| formula | system | method | work function [eV] | experiment |
|---|---|---|---|---|
| (100)-oriented rutile VO$_2$ surface | slab thickness = 6.8 Å | LDA | 5.9 | VO2 (P21/c): work function 4.81 eV |